First-principles data

Q: What does r²SCAN+U give for SrNi$_{2}$(PO$_{4}$)$_{2}$ (space group R$\bar{3}$)?
A: The mean local plus induced spin moment per Ni atom is 2 μ_B.

Task: estimate the r²SCAN+rVV10 result for the mercury zinc telluride Hg$_{2}$ZnTe$_{3}$ (space group Cc).
Answer: elastic stiffness C44 14.4 GPa, elastic stiffness C55 14.2 GPa, elastic stiffness C66 19.1 GPa, elastic stiffness C15 6.6 GPa, elastic stiffness C25 -6.5 GPa and elastic stiffness C35 0.2 GPa

Task: estimate the HSE06 result for the lanthanum yttrium molybdenum oxide LaYMo$_{2}$O$_{8}$ (space group I$\bar{4}$).
Answer: highest Mo on-site moment magnitude within atom-centered spheres 0.46 μ_B

Task: estimate the HSE06 result for double perovskite Ca$_{2}$InTaO$_{6}$.
Answer: calculated energy band gap 5.66 eV

Task: estimate the r2SCAN result for the strontium platinum nitride SrPtN (space group P4/mmm).
Answer: formation energy per atom -0.80 eV per atom

Q: What does r2SCAN give for DyCr$_{4}$Al$_{8}$ intermetallic (space group I4/mmm)?
A: The dysprosium 5d occupation number per atom is 2.3, the dysprosium 5d band centre (filled states only, Fermi level at zero) is -2.47 eV, the chromium 3d occupation number per atom is 5.1, the chromium 3d band centre (filled states only, Fermi level at zero) is -2.46 eV, the aluminum 3p occupation number per atom is 2.2 and the aluminum 3p band centre (filled states only, Fermi level at zero) is -3.65 eV.

Q: What does r²SCAN+U+rVV10 give for K2CoBr6 (space group R-3m)?
A: The σ$_{abs}$/V for a small spherical nanoparticle in water at λ = 400–700 nm is 9.4 μm²/μm³ and the σ$_{abs}$/V for a small spherical nanoparticle in water at λ = 700–1350 nm is 23 μm²/μm³.

Q: What does r2SCAN give for V4SiC2 (space group Cmcm)?
A: The real part of the dielectric function at 633 nm is -0.88 and the imaginary part of the dielectric function at 633 nm is 22.